DFT results

We ran HSE06 on the Co_Mg defect in ordered Mg₀.₅Zn₀.₅Se (P4̄m2) (an ordered alloy, with the pure elements as reservoirs) (remark: a hybrid suits this metal reservoir poorly; not checked against measurements) and found that its formation energy (E_F = E_g/2) is 1.19 eV, its most stable charge state with the Fermi level at midgap is 0.00 e, its formation energy at the VBM for charge state 0 is 1.19 eV and its formation energy at the VBM for charge state -1 is 4.11 eV.
We ran r2SCAN+rVV10 with HSE06 band edges on interstitial K in 3R-MoS2 (R3m) (with the pure elements as reservoirs) (remark: a lower state may be missing; not converged with the cell's size; not checked against measurements) and found that its formation energy (E_F = E_g/2) is 1.02 eV and its most stable charge state with the Fermi level at midgap is 1 e.
When Cl on S's site in Ge4Se3S (P-1) (an ordered alloy, with the pure elements as reservoirs) is calculated with HSE06 (remark: not checked against measurements), the formation energy (E_F = E_g/2) is 0.12 eV.
We ran r2SCAN with HSE06 band edges on the Arᵢ defect in ferroelectric lithium niobate (R3c) (with the pure elements as reservoirs) (remark: a lower state may be missing; the guest may have taken a host atom's site; not checked against measurements) and found that its formation energy (E_F = E_g/2) is 4.67 eV and its most stable charge state with the Fermi level at midgap is 0.00 e.
We ran r2SCAN with HSE06 band edges on the Nᵢ defect in ordered In₀.₂₅Al₀.₇₅P (P4̄3m) (an ordered alloy, with the pure elements as reservoirs) (remark: a lower state may be missing; not checked against measurements) and found that its formation energy (E_F = E_g/2) is 1.75 eV and its most stable charge state with the Fermi level at midgap is 0.00 e.
When the Alᵢ defect in ordered ZnSe₀.₂₅S₀.₇₅ (P4̄3m) (an ordered alloy, with the pure elements as reservoirs) is calculated with HSE06 (remark: a lower state may be missing; not checked against measurements), the formation energy (E_F = E_g/2) is 2.46 eV, the most stable charge state with the Fermi level at midgap is 3 e, the formation energy at the VBM for charge state +3 is -2.10 eV and the formation energy at the VBM for charge state -1 is 7.22 eV.
We ran r2SCAN with HSE06 band edges on Ir on Sr's site in Aurivillius-phase SrBi2Ta2O9 (Cmc21) (with the pure elements as reservoirs) (remark: not checked against measurements) and found that its formation energy (E_F = E_g/2) is 8.44 eV and its most stable charge state with the Fermi level at midgap is 1 e.
We ran rev-vdW-DF2 with HSE06 band edges on Li on Cd's site in Mg3CdTe4 (P-43m) (an ordered alloy, with the pure elements as reservoirs) (remark: not checked against measurements) and found that its formation energy (E_F = E_g/2) is -0.58 eV and its most stable charge state with the Fermi level at midgap is -1 e.
We ran HSE06 on Mg on Sb's site in stibnite Sb2S3 (Pnma) (on the 4c site with 6 S neighbours at a mean 2.84 Å, with the pure elements as reservoirs) (remark: not checked against measurements) and found that its formation energy (E_F = E_g/2) is -2.08 eV, its most stable charge state with the Fermi level at midgap is -1 e, its formation energy at the VBM for charge state +1 is -2.24 eV and its formation energy at the VBM for charge state -1 is -1.16 eV.
We ran HSE06 on the Na_Al defect in ordered Ga₀.₂₅Al₀.₇₅P (P4̄3m) (an ordered alloy, with the pure elements as reservoirs) (remark: not checked against measurements) and found that its formation energy (E_F = E_g/2) is 3.60 eV, its most stable charge state with the Fermi level at midgap is -2 e, its formation energy at the VBM for charge state +1 is 3.89 eV, its formation energy at the VBM for charge state 0 is 4.25 eV, its formation energy at the VBM for charge state -1 is 4.83 eV and its formation energy at the VBM for charge state -2 is 5.91 eV.
We ran r2SCAN with HSE06 band edges on the Bᵢ defect in ordered Mg₀.₂₅Zn₀.₇₅Se (P4̄3m) (an ordered alloy, with the pure elements as reservoirs) (remark: a lower state may be missing; not checked against measurements) and found that its formation energy (E_F = E_g/2) is 3.67 eV and its most stable charge state with the Fermi level at midgap is 1 e.
We ran rev-vdW-DF2 with HSE06 band edges on Zn on Bi's site in rhombohedral Bi2Se3 (R-3m) (with the pure elements as reservoirs) (remark: not checked against measurements) and found that its formation energy (E_F = E_g/2) is 0.25 eV and its most stable charge state with the Fermi level at midgap is -1 e.